Computed values

r²SCAN run on palladium boride (Pd3B) [Cmcm, no. 63] finished: density = 10.16 g/cm3, energy above the lowest-energy combination of other phases = 100 meV per atom, E_coh = 4.78 eV atom⁻¹, density of states at the Fermi level = 0.34 per eV per atom; vs experiment: Pd3B (Pnma): density 10.925 g/cm³ (X-ray)
r²SCAN+U run on LiMg7GeV15O32 [P1, no. 1] finished: density = 4.26 g/cm3, energy above the lowest-energy combination of other phases = 2 meV per atom